First-principles data

With r2SCAN on r2SCAN+rVV10 geometries, we obtain for a surface Si atom (bonded to 3 Si, and to N of the adsorbate; 0.4 Å below the adsorbate-free surface's top heavy atom; one of 2 alike) beside intact adsorbed Zr(NEtMe)4 on clean Si(100)-p(2×2) with buckled dimers (coverage 0.42 per nm²) (remark: partly dissociated, with a bond stretched by over 18%) a net Bader charge of the silicon atom in the ground state of 0.42 e, a Bader charge on Si in the core-hole state, including the charge of the hole of -0.49 e and a max–min spread in initial-state Si 2p3/2 chemical shifts among like atoms of 0.07 eV. Calculations on a Ca–Si defect pair (Ca_Ga–Si_Ga) in GaN (gallium nitride) (charge 0, atom: Si with 4 N at 1.72 to 1.80 Å, part of the defect) with r²SCAN yield a net Bader charge on Si in the ground state of 3.04 e. With r2SCAN on r2SCAN+rVV10 geometries, we obtain for a surface Si atom (bonded to 3 Ge, and to N of the adsorbate; level with the adsorbate-free surface's top heavy atom) beside reacted NH (turned into NH2 (with H from the slab, on Si)) on hydrogen-passivated Si0.5Ge0.5(100)-2×1 surface (one H on each dimer atom) (coverage 0.82 per nm²) (remark: one random arrangement of the alloy; other products may be lower) a net Bader charge of the silicon atom in the ground state of 1.19 e and a Bader charge on Si in the core-hole state, including the charge of the hole of 0.39 e. With r²SCAN, we obtain for Si_i diffusion in TaN (tantalum nitride) in P-62m a Bader charge on Si in the most stable configuration of 0.03 e, a magnetic moment of Si in the lowest-energy state of 0 μB, a ground-state relaxation volume of 17.8 Å3, a minimum Si-N distance in the ground state of 1.97 Å and a minimum Si-Ta distance in the ground state of 2.27 Å. Calculations on a F–vacancy defect pair (F_O–V_Zr) in ZrSiO4 (zirconium silicate) in I41/amd (charge -1, atom: Si with 3 O at 1.60 to 1.61 Å and 1 F at 1.62 Å, 1.6 Å from the defect) with r²SCAN yield a net Bader charge on Si in the ground state of 3.19 e and a Si Bader charge variation ΔQ with respect to the perfect lattice of 0.00 e. With r²SCAN, we obtain for Si diffusion by exchange with a vacancy in TaB2 (tantalum diboride) in P6/mmm (on Ta's site, paired with a vacancy of Ta) a Bader charge on Si in the most stable configuration of 1.61 e, a magnetic moment of Si in the lowest-energy state of 0 μB, a ground-state relaxation volume of -2.9 Å3 and a minimum Si-B distance in the ground state of 1.93 Å. With r²SCAN, we obtain for a Hf–Si defect pair (Hf_Si–Si_N) in β-silicon nitride in P63/m (charge +3, on the N site with 3 Si at 1.73 to 1.74 Å, atom: Si with 3 N at 1.72 to 1.81 Å, 1.7 Å from the defect) (remark: the vacancy's electrons may be shared out unevenly) a net Bader charge on Si in the ground state of 2.10 e and a Si Bader charge variation ΔQ with respect to the perfect lattice of -0.98 e. With r²SCAN, we obtain for Si diffusion by exchange with a vacancy in MoP (molybdenum phosphide) in P-6m2 (on Mo's site, paired with a vacancy of Mo) (remark: a structure wasn't relaxed in its final electronic state) a Q_B(Si, TS) from Bader charge analysis of 1.17 e, a Si magnetic moment at the saddle point of 0.03 μB, a V_rel (saddle point) of 9.1 Å3, a shortest Si-P interatomic distance at the saddle point of 2.20 Å and a shortest Si-Mo interatomic distance at the saddle point of 2.39 Å. Calculations on a Si atom (in Cl5Si2; bonded to 2 Cl and Si, and to O of the surface) of the adsorbed product of the step O-H* + Si2Cl6 → O-Si(SiCl3)Cl2* + HCl (SiCl3 = trichlorosilyl) on OH-terminated anatase TiO2(001) (4.7 terminal OH nm⁻²) (coverage 0.78 per nm²) with r2SCAN on r2SCAN+rVV10 geometries (remark: the real surface's full reconstruction is left out; the product may have lower forms) yield a net Bader charge of the silicon atom in the ground state of 2.34 e, a Bader charge on Si in the core-hole state, including the charge of the hole of 1.69 e and an adsorbate Bader electron gain in the core-hole state (overstates charge transfer) of 0.25. Calculations on interstitially incorporated Si in amorphous Pd80Si20 (relaxed from the largest voids, mean over sites) with r²SCAN (remark: a learned potential made the glass) yield a Q_B(Si) at the TS of the lowest-E_a hop of 1.30 e, a V_Bader(Si) at the lowest-barrier saddle point of 9.1 Å3, a magnetic moment of Si at the saddle point of the lowest-barrier hop of 0 μB and a NN distance of Si (saddle point, lowest-barrier hop) of 2.26 Å. Calculations on a Bi–Si defect pair (Bi_Ge–Si_Ge) in Ge (germanium) (at the measured lattice, charge +1, atom: Si with 3 Ge at 2.39 Å and 1 Bi at 2.64 Å, part of the defect) with r²SCAN yield a net Bader charge on Si in the ground state of 0.28 e. Calculations on a Si–H defect pair (Si_Hf–H_i) in zircon-type hafnium silicate (charge -1, atom: Si with 1 H at 1.40 Å and 3 O at 1.67 to 1.72 Å, part of the defect) with r²SCAN yield a net Bader charge on Si in the ground state of 2.98 e and a Si Bader charge variation ΔQ with respect to the perfect lattice of -0.21 e. Calculations on a surface Si atom (bonded to 4 Ni and Si, and to O of the adsorbate; 0.1 Å above the adsorbate-free surface's top heavy atom; one of 2 alike) beside intact adsorbed Ti(OiPr)4 on bare NiSi (010) substrate (Pnma axes, b < a, c) (coverage 0.44 per nm²) with r2SCAN on r2SCAN+rVV10 geometries (remark: the thin slab distorts; the surface is metastable, as it has a lower form; partly dissociated, with a bond stretched by over 18%) yield a net Bader charge of the silicon atom in the ground state of 0.87 e, a Bader charge on Si in the core-hole state, including the charge of the hole of 0.20 e and a max–min spread in initial-state Si 2p3/2 chemical shifts among like atoms of 0.08 eV. Calculations on a Si dopant on a Cu site (Si_Cu) in CuAl2 (copper dialuminide) in I4/mcm (θ phase structure, 96-site supercell) with r²SCAN (remark: the lone Si has another site of nearly the same energy) yield a q_Bader(Si) of -2.05 e, a closest Si-Cu contact of 2.35 Å, an offset Δr(Si) from the lattice site of 0.00 Å, a nearest-neighbour coordination of silicon of 10, an Ω_rel of 4.3 Å3 and a minimum elastic dipole eigenvalue P_min of 2.2 eV. Calculations on an As–vacancy defect pair (As_Si–V_Si) in 4H-silicon carbide in P63mc (4H polytype, charge -3, on the Si site with 4 C at 1.88 to 1.89 Å and the Si site with 4 C at 1.89 to 1.90 Å) with r²SCAN yield an avg. Bader charge (2 Si sites, 3.4 Å from defect center) of 2.75 e, a Bader charge on a single C atom at 3.4 Å from the defect centre of -2.63 e, an avg. Bader charge (3 Si sites, 4.0 Å from defect center) of 2.75 e and a Bader charge on a single Si atom at 4.5 Å from the defect centre of 2.74 e. With r2SCAN on r2SCAN+rVV10 geometries, we obtain for a surface Si atom (bonded to H and 3 O; 1.4 Å below the adsorbate-free surface's top heavy atom) beside reacted SiH3(NMe2) (split into C2H8NSi (on O) and H (on Si)) on SiO2 (amorphous, dried, strained and exposed Si, free OH: 1.4/nm²) (coverage 0.69 per nm²) (remark: one small patch, and a learned potential made the glass; the surface is metastable, as it has a lower form; other products may be lower) a net Bader charge of the silicon atom in the ground state of 3.10 e and a Bader charge on Si in the core-hole state, including the charge of the hole of 3.07 e. Calculations on a Si atom (bonded to 3 H and Si; 2.7 Å above the adsorbate-free surface's top heavy atom) of intact adsorbed Si2H6 on fluorinated monoclinic HfO2(001), with 7.6 bridging F per nm² (coverage 0.95 per nm²) with r2SCAN on r2SCAN+rVV10 geometries (remark: one of several forms of this termination; the surface is metastable, as it has a lower form) yield a net Bader charge of the silicon atom in the ground state of 2.14 e, a Bader charge on Si in the core-hole state, including the charge of the hole of 0.87 e and an adsorbate Bader electron gain in the core-hole state (overstates charge transfer) of 0.09. Calculations on a Si–Sr defect pair (Si_La–Sr_La) in hexagonal lanthanum oxide (charge -2, atom: Si with 3 O at 1.71 to 1.82 Å, part of the defect) with r²SCAN yield a net Bader charge on Si in the ground state of 1.77 e. With r2SCAN on r2SCAN+rVV10 geometries, we obtain for a Si atom (in C4H12N2Si; bonded to 2 N, and to O and Ir of the surface) of reacted SiH2(NMe2)2 (split into C4H12N2Si (on Ir and O), H (on O) and H (on Ir)) on Ir(111) surface with a 1/4 ML (2×2) oxygen overlayer in fcc hollow sites (coverage 0.98 per nm²) (remark: other products may be lower) a net Bader charge of the silicon atom in the ground state of 2.74 e, a Bader charge on Si in the core-hole state, including the charge of the hole of 2.14 e and an adsorbate Bader electron gain in the core-hole state (overstates charge transfer) of 1.33. With r2SCAN on r2SCAN+rVV10 geometries, we obtain for a Si atom (in a molecule with no bond to the surface; bonded to 3 H and N; one of 3 alike) of intact adsorbed trisilylamine on amorphous Al2O3 with 7.2 OH per nm² (coverage 0.90 per nm²) (remark: one small patch, and a learned potential made the glass; the surface is metastable, as it has a lower form) a net Bader charge of the silicon atom in the ground state of 2.76 e, a Bader charge on Si in the core-hole state, including the charge of the hole of 2.12 e, an adsorbate Bader electron gain in the core-hole state (overstates charge transfer) of 0.10 and a max–min spread in initial-state Si 2p3/2 chemical shifts among like atoms of 0.27 eV. Calculations on a Si atom (bonded to 3 H and N, and to O of the surface; one of 2 alike) of intact adsorbed trisilylamine on (0001) face of wurtzite-structure ZnO after hydroxylation, carrying 5.6 OH bridges per nm² (coverage 0.92 per nm²) with r2SCAN on r2SCAN+rVV10 geometries (remark: the slab has an unscreened polarization field; at best metastable, as a reacted form is lower; a bond of the surface opens) yield a net Bader charge of the silicon atom in the ground state of 2.85 e, a Bader charge on Si in the core-hole state, including the charge of the hole of 2.24 e, an adsorbate Bader electron gain in the core-hole state (overstates charge transfer) of 0.37 and a max–min spread in initial-state Si 2p3/2 chemical shifts among like atoms of 0.23 eV. Calculations on a Si atom (in H3OSi; bonded to 2 H and O, and to 3 Cu of the surface) of reacted SiH3(OH) (split into H3OSi (on Cu) and H (on Cu)) on uncovered (111) face of copper (coverage 1.14 per nm²) with r2SCAN on r2SCAN+rVV10 geometries (remark: other products may be lower) yield a net Bader charge of the silicon atom in the ground state of 2.01 e, a Bader charge on Si in the core-hole state, including the charge of the hole of 1.28 e and an adsorbate Bader electron gain in the core-hole state (overstates charge transfer) of 0.98. With r²SCAN, we obtain for Cl on O's site next to Si on Zr's site in monoclinic ZrO2 in P21/c (charge +1, on the O site with 3 Zr at 2.05 to 2.16 Å, atom: Si with 5 O at 1.71 to 1.86 Å and 1 Cl at 2.32 Å, part of the defect) a net Bader charge on Si in the ground state of 3.17 e. With r²SCAN, we obtain for a Si–vacancy defect pair (Si_B–V_B) in hexagonal boron nitride (at the measured lattice, charge -2, atom: Si with 4 N at 1.64 to 1.92 Å, part of the defect) a net Bader charge on Si in the ground state of 3.04 e.